With PBEsol, we obtain for ordered Sc$_{0.5}$Ga$_{0.5}$N (P4/nmm, No. 129) a lowest zone-centre optic mode frequency (negative when imaginary) of -87.07 cm^-1.
Calculations on shcherbinaite (V$_{2}$O$_{5}$) with r2SCAN yield a lowest zone-centre optic mode frequency (negative when imaginary) of 66.03 cm^-1, a Tr(κ$_{L}$)/3 at room temperature of 6.322 W/mK and a mean κ$_{lat}$ of the monoisotopic crystal at room temperature of 6.329 W/mK. Experiment gives it a thermal conductivity of 4.4 W/(m K) (298 K).
With PET-OMat-S (machine-learned potential), we obtain for Sr2Ca2As2S (I4/mmm) a lowest zone-centre optic mode frequency (negative when imaginary) of -29.79 cm^-1.
Calculations on CaAl$_{2}$Te$_{2}$Se$_{2}$ (Pnc2, No. 30) with r2SCAN yield a lowest zone-centre optic mode frequency (negative when imaginary) of 30.28 cm^-1, an average electronic part of the relative permittivity of 6.046 and a long-wavelength index of refraction (isotropic average) of 2.459.
Calculations on NaO$_{2}$Cl (C2/c, No. 15) (+1% uniaxial deformation along [001], cell otherwise fixed) with r2SCAN yield a lowest zone-centre optic mode frequency (negative when imaginary) of 77.34 cm^-1, an average electronic part of the relative permittivity of 2.534 and a long-wavelength index of refraction (isotropic average) of 1.592.
With PET-MAD-S 1.6 (machine-learned potential), we obtain for TiV3C2N2 (I4/mmm) a lowest zone-centre optic mode frequency (negative when imaginary) of -131.0 cm^-1.
Calculations on La3YSb4 (Cmmm) with HSE06 yield a lowest zone-centre optic mode frequency (negative when imaginary) of 60.54 cm^-1.
With PBEsol, we obtain for CdAsP (C2, No. 5) a lowest zone-centre optic mode frequency (negative when imaginary) of 55.27 cm^-1, a Tr(κ$_{L}$)/3 at room temperature of 3.568 W/mK and a mean κ$_{lat}$ of the monoisotopic crystal at room temperature of 3.603 W/mK.
Calculations on chalcopyrite CuGaSe$_{2}$ (+1% isotropic strain within the (100) plane) with PET-OMat-S (machine-learned potential) yield a lowest zone-centre optic mode frequency (negative when imaginary) of 59.73 cm^-1.
Calculations on Ti$_{2}$Ir$_{3}$Al (P4/mmm, No. 123) with HSE06 yield a lowest zone-centre optic mode frequency (negative when imaginary) of 50.92 cm^-1.
With PBEsol, we obtain for NaRa$_{2}$O$_{6}$Br (Fm$\bar{3}$m, No. 225) (-0.5% isotropic strain within the (001) plane) a lowest zone-centre optic mode frequency (negative when imaginary) of 91.22 cm^-1.
Calculations on ordered AlAs$_{0.5}$Sb$_{0.5}$ (Pmn2$_{1}$, No. 31) with PBEsol yield a lowest zone-centre optic mode frequency (negative when imaginary) of 57.92 cm^-1.